DFT results

PBEsol predicts that wurtzite GaN with 41.7% Lu on the cation sublattice (stress-free, one Ga₂₈Lu₂₀N₄₈ SQS, homogeneous ferroelectric reversal along the path through the layered-hexagonal nonpolar reference) (remark: not checked against measurements) has a switching barrier of 161.5 meV per formula unit, an energy of the reversed state relative to the start, with the dopants left in place of -4.0 meV per formula unit and a spontaneous polarization (half the charge switched along c) of 106.6 μC/cm².

LDA predicts that polar orthorhombic (Pca21) HfO2 with Si on 6.25% of the cation sites ((001) film at -1% biaxial strain, one quasi-random Hf30Si2O64 cell, uniform polarization reversal with the polar and spacer layers swapping roles) (remark: not checked against measurements) has a switching barrier of 45.9 meV per formula unit, an energy of the reversed state relative to the start, with the dopants left in place of 0.7 meV per formula unit and a spontaneous polarization (half the charge switched along c) of 48.9 μC/cm².

HSE06 on r2SCAN+rVV10 geometries gives Fe-substituted polar orthorhombic ZrO₂ with Fe on 6.25% of cation sites and 1.56% of the O sites vacant to compensate it (unstressed, a single quasi-random Zr₃₀Fe₂O₆₃ supercell, uniform P reversal in which polar and spacer layers trade places) (remark: not checked against measurements) a switching barrier of 34.4 meV per formula unit.

r2SCAN gives Zn-substituted polar orthorhombic ZrO₂ with Zn on 3.12% of cation sites and 1.56% of the O sites vacant to compensate it (fully relaxed, one Zr₃₁ZnO₆₃ SQS, uniform switching through the tetragonal P4_2/nmc structure) (remark: not checked against measurements) a switching barrier of 28.7 meV per formula unit, an energy of the reversed state relative to the start, with the dopants left in place of 8.0 meV per formula unit and a spontaneous polarization (half the charge switched along c) of 47.1 μC/cm².

r2SCAN gives polar orthorhombic (Pca21) ZrO2 with Ti on 6.25% of the cation sites ((111) film at -2% biaxial strain, one quasi-random Zr30Ti2O64 cell, lowest unconstrained path found for polarization reversal in 32 formula units) (remark: not checked against measurements) a switching barrier of 15.2 meV per formula unit.

PBEsol gives polar orthorhombic (Pca21) HfO2 with Mg on 3.12% of the cation sites and compensating vacancies on 1.56% of the O sites ((111) film at -1% biaxial strain, one quasi-random Hf31MgO63 cell, uniform polarization reversal with oxygen crossing the cation planes, through Pbcm) (remark: not checked against measurements) a switching barrier of 157.5 meV per formula unit, an energy of the reversed state relative to the start, with the dopants left in place of 0.4 meV per formula unit and a spontaneous polarization (half the charge switched along c) of 65.7 μC/cm².

r2SCAN predicts that wurtzite GaN with 8.33% Y on the cation sublattice ((0001) film, ε_xx = ε_yy = +1%, single SQS cell (Ga₄₄Y₄N₄₈), lowest unconstrained switching pathway found, 48 f.u. switched) (remark: not checked against measurements) has a switching barrier of 90.6 meV per formula unit.

r2SCAN+rVV10 predicts that Lu-substituted polar orthorhombic Hf₀.₅Zr₀.₅O₂ with Lu on 12.5% of cation sites and 3.12% of the O sites vacant to compensate it (stress-free, single Hf₁₄Zr₁₄Lu₄O₆₂ special quasirandom structure, lowest-barrier path found without constraints for polarization reversal in 32 formula units) (remark: not checked against measurements) has a switching barrier of 26.0 meV per formula unit.

PBEsol gives Pca2₁ ZrO₂ with La on 6.25% and Nb on 6.25% of the cation sites (fully relaxed, one Zr₂₈La₂Nb₂O₆₄ SQS, uniform switching through the tetragonal P4_2/nmc structure) (remark: not checked against measurements; probably an upper bound) a switching barrier of 23.2 meV per formula unit.

LDA predicts that Ge-doped o-ZrO₂ (Pca2₁) at 12.5% cation substitution with clustered dopants (polarization flipped uniformly in a stress-free Zr₂₈Ge₄O₆₄ cell, polar layers and nonpolar spacers trading roles) (remark: not checked against measurements) has a switching barrier of 13.5 meV per formula unit, an energy of the reversed state relative to the start, with the dopants left in place of 6.3 meV per formula unit and a spontaneous polarization (half the charge switched along c) of 39.9 μC/cm².

LDA predicts that polar orthorhombic (Pca21) Hf0.5Zr0.5O2 with Ce on 6.25% of the cation sites ((111) film at +3% biaxial strain, one quasi-random Hf15Zr15Ce2O64 cell, lowest unconstrained path found for polarization reversal in 32 formula units) (remark: not checked against measurements) has a switching barrier of 3.3 meV per formula unit.

r2SCAN+rVV10 gives wurtzite GaN with La on 33.3% of the cation sites ((0001) film at +1% biaxial strain, one quasi-random Ga32La16N48 cell, uniform polarization reversal through the layered hexagonal structure) (remark: not checked against measurements) a switching barrier of 301.5 meV per formula unit, an energy of the reversed state relative to the start, with the dopants left in place of 4.5 meV per formula unit and a spontaneous polarization (half the charge switched along c) of 106.4 μC/cm².